Computed values

Compound & Case & Functional & Remark & Principal value of A(⁶⁹Ga) closest to zero [MHz] & Gallium-69 hyperfine parameter along the principal axis of second-strongest coupling [MHz] & Gallium-69 hyperfine parameter along the principal axis of strongest coupling [MHz] \\
\hline
GaN & Wᵢ center, charge +2, spin 1, about Cs symmetry, nucleus: Ga with 4 N at 1.92 to 1.97 Å, 3.29 Å from the atom with the most spin, mean of 2 alike & HSE06 & the isotropic part lacks core polarization & 14.5 & 15.5 & 18.1 \\